DFT results

ωB97M-V//ωB97X-D3(BJ) run on the gas-phase protolysis SiH2(N(CH3)2)(OH) + H2O → SiH(N(CH3)2)(OH)2 + H2 finished: Eckart tunnelling correction κ for the highest-energy TS at 100 °C = 2.6, Eckart tunnelling correction κ for the highest-energy TS at 200 °C = 1.7, Eckart tunnelling correction κ for the highest-energy TS at 300 °C = 1.4, Eckart tunnelling correction κ for the highest-energy TS at 400 °C = 1.3
HSE06 run on ordered Hf0.5Zr0.5O2 in Pc, No. 7, H_{i}-Va_{O} associate, O position, neighbour shell 1 Hf + 2 Zr averaging 2.11 Å, spin moment 1 μB at q = -2, 0 μB at q = -3 (remark: such energies were too low in their lab check) finished: vertical photoionisation energy for electron release from charge state -3 = 1.25 eV